Simulation summary

When ScNiSn [#216] is calculated with PBEsol, the density of states within about 0.2 eV of the Fermi level is 1.060 states/eV per atom, the mean Fermi velocity is 2.849 10⁵ m/s, the shear modulus (Hill average) is 44.94 GPa, the Young's modulus (Hill average) is 118.0 GPa, the elastic constant C11 is 188.2 GPa and the elastic constant C12 is 64.11 GPa.